Simulation summary

- gaseous BCl2(NHtBu)⁺, doublet, cation of: (tert-butylamino)dichloroborane: ωB97X-D3(BJ) Hirshfeld charge on the B atom 0.23 e, Hirshfeld charge on each Cl atom 0.06 e, Hirshfeld charge on the tert-butylamido ligand 0.65 e, Hirshfeld spin population on the B atom 0.03, Hirshfeld spin population on each Cl atom 0.04, Hirshfeld spin population on the tert-butylamido ligand 0.89
- gaseous BH3(OMe2), name: (dimethyl ether)trihydridoboron: ωB97X-D3(BJ) Hirshfeld charge on the B atom -0.05 e, Hirshfeld charge on each lone H on the central B -0.10 e, Hirshfeld charge on the dimethyl ether ligand 0.36 e
- gaseous BEt2⁺, singlet, cation of: diethylboron: ωB97X-D3(BJ) Hirshfeld charge on the B atom 0.49 e, Hirshfeld charge on each ethyl ligand 0.25 e
- gaseous BF3(SMe2)⁺, doublet, in loosely held pieces, cation of: (dimethyl sulfide)trifluoroboron: ωB97X-D3(BJ) Hirshfeld charge on the B atom 0.45 e, least positive Hirshfeld charge on one F atom -0.15 e, most positive Hirshfeld charge on one F atom -0.12 e, Hirshfeld spin population on the B atom 0.00, lowest Hirshfeld spin population on one F atom 0.00, highest Hirshfeld spin population on one F atom 0.01
- gaseous BMe2(CH2tBu), name: dimethyl(neopentyl)borane: ωB97X-D3(BJ) Hirshfeld charge on the B atom 0.19 e, Hirshfeld charge on each methyl ligand -0.07 e, Hirshfeld charge on the neopentyl ligand -0.05 e
- gaseous BMe2(SiCl3)⁻, doublet, anion of: dimethyl(trichlorosilyl)borane: ωB97X-D3(BJ) Hirshfeld charge on the B atom -0.12 e, Hirshfeld charge on each methyl ligand -0.19 e, Hirshfeld charge on the trichlorosilyl ligand -0.51 e, Hirshfeld spin population on the B atom 0.45, Hirshfeld spin population on each methyl ligand 0.09, Hirshfeld spin population on the trichlorosilyl ligand 0.36
- gaseous BN⁻, doublet, anion of: boron mononitride: ωB97X-D3(BJ) Hirshfeld charge on the B atom -0.30 e, Hirshfeld charge on the N atom -0.70 e, Hirshfeld spin population on the B atom 0.89, Hirshfeld spin population on the N atom 0.11
- gaseous BF2I⁻, doublet, anion of: difluoroiodoborane: ωB97X-D3(BJ) Hirshfeld charge on the B atom -0.05 e, Hirshfeld charge on each F atom -0.24 e, Hirshfeld charge on the I atom -0.47 e, Hirshfeld spin population on the B atom 0.68, Hirshfeld spin population on each F atom 0.07, Hirshfeld spin population on the I atom 0.19
- gaseous BHCl, name: chlorohydridoboron: ωB97X-D3(BJ) Hirshfeld charge on the B atom 0.08 e, Hirshfeld charge on the H atom -0.04 e, Hirshfeld charge on the Cl atom -0.04 e, Hirshfeld spin population on the B atom 0.78, Hirshfeld spin population on the H atom 0.08, Hirshfeld spin population on the Cl atom 0.14
- gaseous BH(NEtMe)⁻, singlet, anion of: (ethylmethylamido)hydridoboron: ωB97X-D3(BJ) (remark: the ion is at best metastable) Hirshfeld charge on the B atom -0.51 e, Hirshfeld charge on the lone H on the central B -0.15 e, Hirshfeld charge on the ethylmethylamido ligand -0.34 e
- gaseous B(CO), name: carbonylboron: ωB97X-D3(BJ) Hirshfeld charge on the B atom 0.08 e, Hirshfeld charge on the carbonyl ligand -0.08 e, Hirshfeld spin population on the B atom 1.99, Hirshfeld spin population on the carbonyl ligand 1.01
- gaseous BH2(CF3)⁻, doublet, anion of: (trifluoromethyl)borane: ωB97X-D3(BJ) Hirshfeld charge on the B atom -0.29 e, Hirshfeld charge on each H atom -0.13 e, Hirshfeld charge on the trifluoromethyl ligand -0.44 e, Hirshfeld spin population on the B atom 0.69, Hirshfeld spin population on each H atom 0.05, Hirshfeld spin population on the trifluoromethyl ligand 0.20